DFT results

Q: What does DFT (PBEsol) give for anatase-type TiO$_{2}$ doped with 1 Ti-site Gd and 1 O-site F per 16 formula units (most favorable arrangement found, cell and ions relaxed, space group Pm, axes referred to ideal anatase, a ≤ b) (remark: the same calculation in PBEsol on the r2SCAN+rVV10 structure missed its lab check; functionals give different space groups)?
A: The high-frequency dielectric constant along a is 6.29, the ε$_{∞}$ (E ∥ b) is 6.46 and the high-frequency dielectric constant along c is 5.93.

Task: estimate the DFT (PBEsol) result for perovskite BaZrO3 with 1 Bi for Ba and 1 K for Ba in 8 formula units (lowest arrangement found, stress-free, space group Pm, pseudocubic axes a ≤ b ≤ c) (remark: the same calculation in PBEsol on the r2SCAN+rVV10 structure missed its lab check).
Answer: high-frequency dielectric constant along a 5.03, ε$_{∞}$ (E ∥ b) 4.94 and high-frequency dielectric constant along c 4.95